We ran DFT-r2SCAN on FeHf₂ZrN₅ [Cmcm, #63] and found that its magnetic moment per atom is 0.00 μB/atom.

When Mn₂(SO₄)₃ [P1̄, #2] is calculated with r2SCAN+U+rVV10, the magnetic moment per atom is 0.00 μB/atom.

When MgSn₂VO₆ [R3, #146] is calculated with r2SCAN+U, the magnetic moment per atom is 0.00 μB/atom.

When CaFeO₃ [Pnma, #62] is calculated with DFT-r2SCAN, the magnetic moment per atom is 0.00 μB/atom.

We ran DFT-r2SCAN on GdIn₃O₆ [P3̄m1, #164] and found that its magnetic moment per atom is 0.00 μB/atom.

We ran DFT-r2SCAN on Ni₂AlO₄ [P4₃32, #212] and found that its magnetic moment per atom is 0.43 μB/atom.

We ran DFT-r2SCAN on Sr5P2O2 [I4/mmm] and found that its magnetic moment per atom is 0.00 μB/atom.

When FeSi₃P₅ [P6₃/mmc, #194] is calculated with r2SCAN+rVV10, the magnetic moment per atom is 0.00 μB/atom.

When BaCo₂N₂ [P3̄m1, #164] is calculated with DFT-r2SCAN, the magnetic moment per atom is 0.00 μB/atom.

We ran DFT-r2SCAN on FeSn4 [P4/mmm] and found that its magnetic moment per atom is 0.00 μB/atom.

When AlTiS₃ [R3m, #160] is calculated with r2SCAN+rVV10 (remark: the magnetic order is undecided), the magnetic moment per atom is 0.06 μB/atom.

We ran SCAN on Cs₄SiTe₄ [P4̄3n, #218] and found that its magnetic moment per atom is 0.00 μB/atom.

When MgZn2Be2Te5 [P21] is calculated with r2SCAN+rVV10, the magnetic moment per atom is 0.00 μB/atom.

When Tl2RaGeTe4 [I-42m] is calculated with DFT-r2SCAN, the magnetic moment per atom is 0.00 μB/atom.

When Ru₂VO₄F₂ [C2/m, #12] is calculated with r2SCAN+U, the magnetic moment per atom is 0.00 μB/atom.

We ran DFT-r2SCAN on In₅Si₂ [P3m1, #156] and found that its magnetic moment per atom is 0.00 μB/atom.

When YCoGaTe₅ [P3m1, #156] is calculated with r2SCAN+rVV10, the magnetic moment per atom is 0.00 μB/atom.

When CdAl₃Sb₅ [P222₁, #17] is calculated with r2SCAN+rVV10, the magnetic moment per atom is 0.00 μB/atom.

We ran DFT-r2SCAN on ZnAuF₃ [Pbca, #61] and found that its magnetic moment per atom is 0.00 μB/atom.

We ran r2SCAN+U+rVV10 on BiFe₃O₆ [Pbcm, #57] and found that its magnetic moment per atom is 0.00 μB/atom.

When Cu₂ZnMn(AsO₄)₂ [P1, #1] is calculated with r2SCAN+U, the magnetic moment per atom is 0.00 μB/atom.

When In₃B₄ [C2/m, #12] is calculated with DFT-r2SCAN, the magnetic moment per atom is 0.00 μB/atom.

When Ca₂Si [P6̄2m, #189] is calculated with r2SCAN+rVV10, the magnetic moment per atom is 0.00 μB/atom.

We ran r2SCAN+U on Cu₂WO₆ [P4₂/mnm, #136] and found that its magnetic moment per atom is 0.00 μB/atom.